[HSE06 on r2SCAN geometries] InGaZnO4 (amorphous), Zn atom (bonded to 4 O; 2.97 Å from the defect) at an O vacancy (charge +2; the missing O was bonded to 1 Ga and 2 Zn; nearest metals Zn at 2.3 Å, Zn at 3.0 Å, Ga at 3.4 Å, Zn at 3.5 Å and Ga at 3.6 Å) (remark: such values missed their lab check; a learned potential made the glass; includes a lasting rearrangement of the glass): electric quadrupole interaction constant C_Q(⁶⁷Zn) = 33.7 MHz